Computed values

LiIrSb (F-43m) by PBEsol → shear elastic modulus 21 GPa, elastic modulus (E) 60 GPa